{"compound": "La₄CBi₂", "space_group": "I4/mmm", "method": "r2SCAN+rVV10", "bulk modulus [GPa]": 56}
{"compound": "AgNiCo₃O₈", "space_group": "C2/m", "method": "r2SCAN+U", "bulk modulus [GPa]": 96}